First-principles data

formula & symmetry & system & functional & z$_{max}$ − z$_{min}$ of the non-H nuclei in the slab [Å] & shortest distance between non-H atoms [Å] \\
\hline
SnSiGe$_{2}$(010) surface & Pmc2$_{1}$ & slab thickness 21.3 Å, H-passivated & r²SCAN & 18.85 & 2.394 \\